Simulation summary

r²SCAN run on Pb3Sn in P6_3/m finished: logarithmic moment ω_log of the Eliashberg spectral function at the r2SCAN level = 3.6 meV, clean-limit London penetration depth (r2SCAN) = 55 nm, ξ0 (clean limit, r2SCAN) = 39 nm, Fermi-surface variation of the superconducting energy gap Δ calculated with r2SCAN = 25 %, r2SCAN product λ⟨ω²⟩ of EPC constant and mean square phonon frequency = 54 meV²